| Formula | Symmetry | Case | Functional | Remark | Result |
|---|---|---|---|---|---|
| the gas-phase dissociative electron attachment e⁻ + TaClBr3 → TaBr3 + Cl⁻ | - | - | PBE0-D3(BJ)//ωB97X-D3(BJ) | not checked against measurements; a ground state's spin is unsure | thermodynamic threshold energy at 0 K 0.96 eV |
| Al | Fm-3m | B trapped at a vacancy | RPBE on rescaled r²SCAN geometries | not checked against measurements | log10 of the vacancy concentration per host atom required to trap 50% of the B at 100 °C -2.3; log10 of the vacancy concentration per host atom required to trap 50% of the B at 400 °C -1.7; log10 of the vacancy concentration per host atom required to trap 50% of the B at 800 °C -1.4 |
| the gas-phase dissociation GaH2Ph → GaH2 + Ph | - | - | B2GP-PLYP-D3(BJ)//ωB97X-D3(BJ) | not checked against measurements | D_0 3.81 eV |
| V_As near the interface of Al2O3 with cation-terminated In0.5Ga0.5As(001) | - | within the In0.5Ga0.5As layer, 4.8 Å from its lower (001) face (cation-terminated) adjoining Al2O3 at interface 2, first shell 2 Ga + 2 In | HSE06 | one site in one model; one charge is only metastable; this method missed its lab check | ε_vert(+1→0) − E_VBM(In0.5Ga0.5As) 0.97 eV; energy gained by relaxing the defect in charge state 0 from the geometry of charge state +1 0.21 eV; ε_vert(0→+1) − E_VBM(In0.5Ga0.5As) 0.51 eV; energy gained by relaxing the defect in charge state +1 from the geometry of charge state 0 0.25 eV; ΔQ between the relaxed geometries of charge states +1 and 0 4.7 amu^½ Å |
| gaseous InCl3(CO) | - | name: carbonyltrichloroindium | PBE0-D3(BJ)//ωB97X-D3(BJ) | not checked against measurements | vertical IP 11.03 eV; adiabatic IP 10.42 eV; E(neutral) − E(anion) with both at the neutral equilibrium geometry 0.72 eV |
| H-terminated Si(111) (one H per surface Si atom) | - | etch step (*Si)3Si• + BCl3(g) → (*Si)3SiCl + BCl2(g) (the dangling bond taking Cl from BCl3), 1.15 nm² supercell | r²SCAN+rVV10 | so low a frequency is only rough | TS imag. freq. (lower limit) 198 cm⁻¹ |
| NiSi | Pnma | freestanding 0.56-nm-thick (001)-oriented thin film, 8-atomic-layer slab, Si-terminated on both sides, unrelaxed spacing of 0.59 Å to the subsurface Ni layer | r2SCAN | - | geometry-optimised interlayer separation (layers 1 and 2 from the top) 0.398 angstrom; geometry-optimised interlayer separation (layers 2 and 3 from the top) 0.636 angstrom; geometry-optimised interlayer separation (layers 3 and 4 from the top) 0.393 angstrom |
| clean AlN(10-10) surface | - | N atom (bonded to 2 C and Si) of intact adsorbed SiH(NMe2)3, adsorbed at a surface density of 1.08 × 10¹⁴ per cm² | PBEsol ΔSCF on r²SCAN+rVV10 geometries | its lab check passed, but had no case like this; at best metastable, as a reacted form is lower | nitrogen 1s ionisation energy referred to the adsorbate-free surface's vacuum level after calibration against a single measured line 405.19 eV; N 1s CLS relative to the substrate component 3.84 eV |
| hydroxylated monoclinic HfO2(-111), with 2.3 terminal OH and 2.3 bridging OH per nm² | - | N atom (in C6H18HfN3; bonded to 2 C and Hf) of the adsorbed product of the step O-H* + HfCp(NMe2)3 → O-Hf(NMe2)3* + CpH, coverage 0.76 per nm² | r²SCAN ΔSCF on r²SCAN+rVV10 geometries | not checked against measurements; the product may have lower forms | N 1s core-level shift relative to N bonded to 2 C and one Hf in gas-phase CpHf(NMe2)3 -0.29 eV; ΔBE_initial(N 1s) vs. N bonded to 2 C and Hf in HfCp(NMe2)3(g) 0.49 eV; ΔBE_final(N 1s) (screening term, vs N bonded to 2 C and Hf in gas-phase HfCp(NMe2)3) -0.78 eV |
| gaseous CCl2I2⁻ | - | doublet, anion of: dichlorodiiodomethane | ωB97X-D3(BJ) | - | zero point energy (ZPE) 0.177 eV; lowest normal-mode frequency (harmonic) 51 cm⁻¹; highest ν_harm 780 cm⁻¹ |
| individual Cu atom on a free-standing 1H-MoS2 membrane with a single-atom Mo vacancy | - | - | HSE06+rVV10 on r²SCAN+rVV10 geometries | not checked against measurements; the saddle is unconfirmed; leaving the opening costs more | energy barrier for passing through the monolayer from the landing site 0.04 eV; Eb for penetration through the sheet, from the most stable site 0.31 eV |
| the gas-phase dissociative ionization e⁻ + SiHBrI2 → SiHI2 + Br⁺ + 2 e⁻ | - | - | PBE0-D3(BJ)//ωB97X-D3(BJ) | not checked against measurements | thermodynamic threshold energy at 0 K 15.43 eV |
| Ba-doped SrTiO3 perovskite (3 Ba replacing Sr per 4 f.u.) | - | lowest arrangement found, (001) film at -1% biaxial strain, space group P4mm | LDA | not checked against measurements; functionals give different space groups; for one orientation of the dopants | strain energy relative to the unstrained cell 8.4 meV per formula unit; average biaxial stress (+ tensile, − compressive) -2.6 GPa |
| gaseous GaH(NiPr2) | - | name: (diisopropylamido)hydridogallium | ωB97M-V//ωB97X-D3(BJ) | not checked against measurements | adiabatic electron affinity Eea 1.41 eV |
| cation-deficient rocksalt Al0.75Sc0.25N with 12.5% Ti and 4.17% compensating vacancies on the cation sublattice | - | zero stress, one Al28Sc12Ti6N48 special quasirandom structure (SQS) | r²SCAN+rVV10 | not checked against measurements | lattice parameter a 4.198 angstrom |
| Zn-Zr co-doped wurtzite Al0.75Sc0.25N with 8.33% Zn and 8.33% Zr on the cation sites | - | zero stress, one Al28Sc12Zr4Zn4N48 special quasirandom structure (SQS) | HSE06 | the same calculation in r2SCAN+rVV10 missed its lab check | kt² 21.2 % |